Calculations on an O atom (bonded to 3 In and 1 Zn; 3.23 Å from the defect) at an O vacancy (charge 0; the missing O was bonded to 4 In; nearest metals In at 1.7 Å, In at 1.9 Å, In at 2.1 Å, In at 2.6 Å and Zn at 3.2 Å) in amorphous indium gallium zinc oxide with an atomic ratio of In:Ga:Zn = 5:1:3 with r2SCAN (remark: not checked against measurements; a learned potential made the glass; it may ionize in a larger cell; with the core hole its sign may differ) yield an O 1s binding energy shift in the initial-state approximation, relative to the O mean in the pristine film of 0.01 eV and an O 1s binding energy shift in the initial-state approximation, relative to the same atom without the defect of -0.15 eV.
With r2SCAN, we obtain for an O atom (neighbours Ga at 1.95 Å (which has 5 O), Zn at 2.06 Å (4 O), In at 2.12 Å (5 O), In at 2.29 Å (5 O); 1.58 Å from the defect) at an O vacancy (charge +2; the missing O was bonded to 1 In, 1 Ga and 2 Zn; nearest metals Ga at 2.0 Å, Zn at 2.1 Å, Zn at 2.2 Å, In at 2.4 Å and Ga at 3.5 Å) in glassy InGaZnO4 (remark: not checked against measurements; a learned potential made the glass; without the cell's charged background, about 0.2 eV higher per unit of positive charge; with the core hole its sign may differ) an O 1s binding energy shift in the initial-state approximation, relative to the O mean in the pristine film of 0.84 eV and an O 1s binding energy shift in the initial-state approximation, relative to the same atom without the defect of 1.16 eV.
Calculations on an O atom (neighbours Zn at 1.79 Å (which has 3 O), In at 2.06 Å (5 O), In at 2.06 Å (5 O); 3.19 Å from the defect) at an O vacancy (charge +2; the missing O was bonded to 2 In, 1 Ga and 1 Zn; nearest metals In at 2.1 Å, In at 2.3 Å, Ga at 2.4 Å, Zn at 2.9 Å and Ga at 3.3 Å) in amorphous indium gallium zinc oxide with an atomic ratio of In:Ga:Zn = 3:1:2 with r2SCAN (remark: not checked against measurements; a learned potential made the glass; includes a lasting rearrangement of the glass; without the cell's charged background, about 0.2 eV higher per unit of positive charge; with the core hole its sign may differ) yield an O 1s binding energy shift in the initial-state approximation, relative to the O mean in the pristine film of 0.07 eV and an O 1s binding energy shift in the initial-state approximation, relative to the same atom without the defect of 0.74 eV.
With r2SCAN, we obtain for an O atom (bonded to 1 In and 2 Zn; 3.91 Å from the defect) at interstitial H (charge -1; as H on metal; nearest metals In at 1.8 Å, Ga at 1.9 Å, In at 2.8 Å, In at 3.0 Å and In at 3.2 Å) in amorphous indium gallium zinc oxide with an atomic ratio of In:Ga:Zn = 3:1:1 (remark: not checked against measurements; a learned potential made the glass; usually not the lowest form at this charge; without the cell's charged background, about 0.2 eV higher per unit of positive charge; with the core hole its sign may differ) an O 1s binding energy shift in the initial-state approximation, relative to the O mean in the pristine film of -0.13 eV and an O 1s binding energy shift in the initial-state approximation, relative to the same atom without the defect of -0.09 eV.
With r2SCAN, we obtain for an O atom (bonded to 1 In, 2 Ga and 1 Zn; 2.50 Å from the defect) at an O vacancy (charge 0; the missing O was bonded to 1 In and 3 Ga; nearest metals Ga at 1.4 Å, Ga at 1.5 Å, Ga at 2.4 Å, In at 2.4 Å and Ga at 3.2 Å) in amorphous indium gallium zinc oxide with an atomic ratio of In:Ga:Zn = 1:3:2 (remark: not checked against measurements; a learned potential made the glass; with the core hole its sign may differ) an O 1s binding energy shift in the initial-state approximation, relative to the O mean in the pristine film of 0.50 eV and an O 1s binding energy shift in the initial-state approximation, relative to the same atom without the defect of 0.15 eV.
Calculations on an O atom (bonded to 2 In and 2 Zn; 3.19 Å from the defect) at an O vacancy holding one H (charge +1; as H on metal; the missing O was bonded to 2 In and 1 Zn; nearest metals Zn at 1.8 Å, In at 2.1 Å, Zn at 2.7 Å, In at 2.7 Å and Zn at 2.9 Å) in a-InZnO (In:Zn = 1:3) with r2SCAN (remark: not checked against measurements; a learned potential made the glass; includes a lasting rearrangement of the glass; without the cell's charged background, about 0.2 eV higher per unit of positive charge; with the core hole its sign may differ) yield an O 1s binding energy shift in the initial-state approximation, relative to the O mean in the pristine film of 0.38 eV and an O 1s binding energy shift in the initial-state approximation, relative to the same atom without the defect of 0.26 eV.
Calculations on an O atom (bonded to 2 In and 1 Zn; 3.19 Å from the defect) at an O vacancy holding one H (charge +1; as H on metal; the missing O was bonded to 3 In; nearest metals In at 2.0 Å, In at 2.1 Å, In at 2.8 Å, In at 3.3 Å and In at 3.7 Å) in a-InZnO (In:Zn = 2:1) with r2SCAN (remark: not checked against measurements; a learned potential made the glass; without the cell's charged background, about 0.2 eV higher per unit of positive charge; with the core hole its sign may differ) yield an O 1s binding energy shift in the initial-state approximation, relative to the O mean in the pristine film of 0.20 eV and an O 1s binding energy shift in the initial-state approximation, relative to the same atom without the defect of 0.04 eV.
With r2SCAN, we obtain for an O atom (neighbours Ga at 1.81 Å (which has 4 O), Ga at 1.86 Å (5 O), Ga at 2.29 Å (4 O); 2.44 Å from the defect) at interstitial H (charge -1; as H on metal; nearest metals Zn at 1.7 Å, Ga at 1.7 Å, Zn at 3.1 Å, Ga at 3.2 Å and Zn at 3.2 Å) in a-GaZnO (Ga:Zn = 5:1) (remark: not checked against measurements; a learned potential made the glass; usually not the lowest form at this charge; includes a lasting rearrangement of the glass; without the cell's charged background, about 0.2 eV higher per unit of positive charge; with the core hole its sign may differ) an O 1s binding energy shift in the initial-state approximation, relative to the O mean in the pristine film of -0.44 eV and an O 1s binding energy shift in the initial-state approximation, relative to the same atom without the defect of -0.87 eV.
With r2SCAN, we obtain for an O atom (bonded to 1 In and 3 Zn; 2.80 Å from the defect) at interstitial H (charge -1; as a hydroxyl; nearest metals Zn at 2.3 Å, In at 2.5 Å, In at 2.6 Å, In at 2.8 Å and In at 2.8 Å) in a-InZnO (In:Zn = 1:1) (remark: not checked against measurements; a learned potential made the glass; metals trap two of the electrons, and in HSE06 such forms are almost never as stable as charge +1; includes a lasting rearrangement of the glass; without the cell's charged background, about 0.2 eV higher per unit of positive charge; with the core hole its sign may differ) an O 1s binding energy shift in the initial-state approximation, relative to the O mean in the pristine film of 0.04 eV and an O 1s binding energy shift in the initial-state approximation, relative to the same atom without the defect of -0.18 eV.
With r2SCAN, we obtain for an O atom (bonded to 2 In and 2 Zn; 2.77 Å from the defect) at interstitial H (charge +1; as a hydroxyl; nearest metals Zn at 2.5 Å, Zn at 2.6 Å, Zn at 2.6 Å, Zn at 2.9 Å and Zn at 3.0 Å) in amorphous indium gallium zinc oxide with an atomic ratio of In:Ga:Zn = 1:1:2 (remark: not checked against measurements; a learned potential made the glass; includes a lasting rearrangement of the glass; without the cell's charged background, about 0.2 eV higher per unit of positive charge; with the core hole its sign may differ) an O 1s binding energy shift in the initial-state approximation, relative to the O mean in the pristine film of -0.20 eV and an O 1s binding energy shift in the initial-state approximation, relative to the same atom without the defect of 0.21 eV.
With r2SCAN, we obtain for an O atom (bonded to 1 In, 1 Ga and 1 Zn; to 1 In, 1 Ga and 2 Zn without the defect; 3.60 Å from the defect) at an O vacancy (charge +2; the missing O was bonded to 1 Ga and 3 Zn; nearest metals Zn at 2.2 Å, Ga at 2.5 Å, Zn at 2.6 Å, Zn at 2.7 Å and Zn at 3.4 Å) in amorphous indium gallium zinc oxide with an atomic ratio of In:Ga:Zn = 1:3:6 (remark: not checked against measurements; a learned potential made the glass; without the cell's charged background, about 0.2 eV higher per unit of positive charge; with the core hole its sign may differ) an O 1s binding energy shift in the initial-state approximation, relative to the O mean in the pristine film of -0.32 eV and an O 1s binding energy shift in the initial-state approximation, relative to the same atom without the defect of -0.27 eV.
Calculations on an O atom (of a hydroxyl; neighbours In at 2.20 Å (which has 6 O), Zn at 2.23 Å (4 O), In at 2.33 Å (6 O); H at 0.974 Å; 0.97 Å from the defect) at interstitial H (charge +1; as a hydroxyl; nearest metals In at 2.6 Å, Zn at 2.6 Å, In at 2.7 Å, In at 2.8 Å and Ga at 3.2 Å) in amorphous indium gallium zinc oxide with an atomic ratio of In:Ga:Zn = 4:1:1 with r2SCAN (remark: not checked against measurements; a learned potential made the glass; without the cell's charged background, about 0.2 eV higher per unit of positive charge; with the core hole its sign may differ) yield an O 1s binding energy shift in the initial-state approximation, relative to the O mean in the pristine film of 1.44 eV and an O 1s binding energy shift in the initial-state approximation, relative to the same atom without the defect of 1.56 eV.